First-principles data

VFe<sub>2</sub>CuS<sub>4</sub> [#111] by r2SCAN => mass per unit volume 3.73 g/cc, decomposition energy ΔE<sub>d</sub> (compound minus competing phases) 26 meV per atom, cohesive energy per atom 4.43 eV atom⁻¹
ferric chloride (FeCl<sub>3</sub>) [#8] by r2SCAN => mass per unit volume 2.62 g/cc, decomposition energy ΔE<sub>d</sub> (compound minus competing phases) 39 meV per atom, cohesive energy per atom 3.19 eV atom⁻¹; vs lab value: FeCl3 (R-3): cohesive energy = 1180.8 kJ/mol (298.15 K, atomisation enthalpy at 298 K); FeCl3 (hexagonal, R-3): density = 2.9 g/cm³ (298 K)
manganese(III) phosphate (MnPO<sub>4</sub>) [#63] by r2SCAN => mass per unit volume 3.85 g/cc, cohesive energy per atom 5.27 eV atom⁻¹, Fermi-level density of states 0.02 per eV per atom; vs lab value: MnPO4 (purpurite, Pnma): density = 3.4 g/cm³
double perovskite barium yttrium tantalate [#225] by r2SCAN => mass per unit volume 7.03 g/cc, cohesive energy per atom 6.80 eV atom⁻¹
Ru<sub>4</sub>LaB<sub>4</sub> [#86] by PBE => mass per unit volume 8.45 g/cc, cohesive energy per atom 6.72 eV atom⁻¹, Fermi-level density of states 0.79 per eV per atom
ThCr2Si2-type Ir<sub>2</sub>LaSi<sub>2</sub> by PBE => mass per unit volume 10.82 g/cc, cohesive energy per atom 6.64 eV atom⁻¹, Fermi-level density of states 0.40 per eV per atom
Cr<sub>2</sub>LuKO<sub>8</sub> [#82] by r2SCAN => mass per unit volume 4.93 g/cc, cohesive energy per atom 5.22 eV atom⁻¹
Mn<sub>2</sub>ZnLiS<sub>4</sub> [#7] by r2SCAN => mass per unit volume 3.14 g/cc, decomposition energy ΔE<sub>d</sub> (compound minus competing phases) 80 meV per atom, cohesive energy per atom 3.69 eV atom⁻¹, Fermi-level density of states 0.38 per eV per atom
Ca2FeO4 [P21/c] by r²SCAN+U => mass per unit volume 3.97 g/cc, decomposition energy ΔE<sub>d</sub> (compound minus competing phases) -2 meV per atom
rocksalt indium phosphide by r2SCAN => mass per unit volume 5.84 g/cc, decomposition energy ΔE<sub>d</sub> (compound minus competing phases) 277 meV per atom, cohesive energy per atom 2.99 eV atom⁻¹, Fermi-level density of states 0.56 per eV per atom; vs lab value: InP (F-43m): cohesive energy = 3.48 eV per atom; InP (cubic -43m, F-43m): density = 4787 kg/m³, or 4.787 g/cm³
Al<sub>2</sub>Pt<sub>3</sub>Sr [#191] by PBE => mass per unit volume 10.80 g/cc, decomposition energy ΔE<sub>d</sub> (compound minus competing phases) -60 meV per atom, cohesive energy per atom 5.20 eV atom⁻¹, Fermi-level density of states 0.24 per eV per atom
Ni<sub>3</sub>Lu<sub>7</sub> [#186] by PBE => mass per unit volume 10.02 g/cc, cohesive energy per atom 4.63 eV atom⁻¹, Fermi-level density of states 1.48 per eV per atom
U<sub>2</sub>GdO<sub>5</sub>F [#164] by r2SCAN => mass per unit volume 9.84 g/cc, cohesive energy per atom 7.15 eV atom⁻¹
FeTiBr4 [P2/m] by r²SCAN+U => mass per unit volume 4.19 g/cc, decomposition energy ΔE<sub>d</sub> (compound minus competing phases) 13 meV per atom
Nb<sub>7</sub>Ta<sub>3</sub>Si<sub>4</sub>B<sub>2</sub> [#8] by PBE => mass per unit volume 9.06 g/cc, decomposition energy ΔE<sub>d</sub> (compound minus competing phases) 11 meV per atom, cohesive energy per atom 7.17 eV atom⁻¹, Fermi-level density of states 0.22 per eV per atom
Fe2CoSn3 [Cmmm] by PBE => mass per unit volume 8.23 g/cc, decomposition energy ΔE<sub>d</sub> (compound minus competing phases) 18 meV per atom, cohesive energy per atom 4.07 eV atom⁻¹, Fermi-level density of states 0.70 per eV per atom
Ir<sub>3</sub>ZrB [#221] by r2SCAN => mass per unit volume 15.78 g/cc, decomposition energy ΔE<sub>d</sub> (compound minus competing phases) 193 meV per atom, cohesive energy per atom 7.27 eV atom⁻¹, Fermi-level density of states 0.07 per eV per atom
YH [P4/mmm] by PBE => mass per unit volume 4.24 g/cc, cohesive energy per atom 3.71 eV atom⁻¹, Fermi-level density of states 0.68 per eV per atom
SrSiB2O6 [C2/c] by PBE => mass per unit volume 4.35 g/cc, decomposition energy ΔE<sub>d</sub> (compound minus competing phases) 310 meV per atom, cohesive energy per atom 6.18 eV atom⁻¹
AlCs<sub>2</sub>F<sub>7</sub> [#65] by r2SCAN => mass per unit volume 4.10 g/cc, cohesive energy per atom 3.95 eV atom⁻¹
Zr2Mn3Co3Ir2 [Imm2] by r2SCAN => mass per unit volume 10.32 g/cc, cohesive energy per atom 5.39 eV atom⁻¹, Fermi-level density of states 0.30 per eV per atom
Nb<sub>2</sub>AsN [#194] by PBE => mass per unit volume 8.00 g/cc, decomposition energy ΔE<sub>d</sub> (compound minus competing phases) 161 meV per atom, cohesive energy per atom 6.31 eV atom⁻¹, Fermi-level density of states 0.54 per eV per atom
silver metaborate (AgBO<sub>2</sub>) [#122] by r2SCAN => mass per unit volume 6.78 g/cc, decomposition energy ΔE<sub>d</sub> (compound minus competing phases) 133 meV per atom, cohesive energy per atom 5.24 eV atom⁻¹
Tc<sub>3</sub>Nb<sub>3</sub>Rb<sub>2</sub>Te<sub>6</sub> [#174] by PBEsol => mass per unit volume 6.50 g/cc